Computed values

crystal & symmetry & functional & wire-grid polarisation extinction ratio for 365 nm light [dB] & wire-grid transmission for the passed polarisation at 365 nm [%] \\
\hline
LiBa2Zn & R3m & Meep, on r2SCAN & 0.5 & 33 \\
InAg2 & P42/mnm & Meep, on r2SCAN & 20.4 & 72 \\
Zn2Mg4Li3 & P-3m1 & Meep, on r2SCAN & 24.7 & 78 \\
Hf & Im-3m & Meep, on r2SCAN & 26.2 & 66 \\
Rh2Mg4La & P42/mnm & Meep, on r2SCAN & 23.4 & 67 \\
dysprosium & P63/mmc & Meep, on r2SCAN & 24.8 & 67 \\
Ta2CaB6 & Immm & Meep, on r2SCAN & 24.3 & 66 \\
Magnéli phase tetravanadium heptoxide & - & Meep, on r2SCAN+U with the gap of HSE06 & 6.6 & 72 \\
L12 Pd3V & - & Meep, on r2SCAN & 33.7 & 69 \\
Pb2Hf5 & Cmcm & Meep, on r2SCAN & 27.4 & 65 \\
Pt6MnZr & P4/mmm & Meep, on r2SCAN & 32.6 & 69 \\
CdHo2H2 & I4/mmm & Meep, on r2SCAN & 20.4 & 64 \\